Compound & Symmetry & Method & E_f [eV atom⁻¹] \\
\hline
NaLaRuSi & P4/nmm & r2SCAN+rVV10 & -0.59 \\
CsTl4Cl5 & P4/m & r2SCAN+rVV10 & -1.43 \\
ThOSe & P4/nmm & optB86b-vdW & -3.06 \\
GaAlO3 & Pna21 & r2SCAN & -2.67 \\